revPBE predicts that tetragonal perovskite barium titanate (P = 4 GPa) has an enthalpy relative to the Pm-3m phase of -7.09 meV per atom.
DFT-LDA predicts that MoTaO4 (#113) (remark: doubtful: it includes the strain energy of another functional's geometry) has a ΔH_f of -2.68 eV atom⁻¹.